Within r²SCAN, an As_Al center in wurtzite aluminium nitride (defect charge -1, spin magnetic moment 1 μ_B) is found to have an As displacement from the ideal lattice site of 0.38 Å.